Computed values

unsupported (101) nanosheet comprising 6 cationic layers of t-ZrO2 (P42/nmc), indexed on a 3.6 × 3.6 × 5.2 Å cell, bare, doped with 1 La for Zr and 1 F for O per 45 Å² cell, dopants in the middle layers by r²SCAN+rVV10 (remark: not checked against measurements) → shortest distance from La to F 3.74 Å, mean change in the bond vectors far from the dopants 0.12 Å